DFT results

| crystal | theory | remark | result |
|---|---|---|---|
| amorphous Si0.9Zn0.1O1.9 on 4H-SiC | r²SCAN with hybrid band edges | a learned potential made the glass | hole barrier height 3.582 eV |
| crystalline Hf3VN4/a-Al2O3 gate stack | r²SCAN with HSE06 band edges | a learned potential made the glass; doubtful | φ_Bp 3.573 eV |